First-principles data

Calculations on Ca at the Σ3 (112)[1-10] symmetric tilt grain boundary in bcc Mo (one solute atom per 0.73 nm²) with GGA-PBEsol (remark: the same calculation in r2SCAN missed its lab check) yield a min E_seg vs. substitutional solute in bulk Mo (E_seg < 0: segregation favored) of -0.12 eV.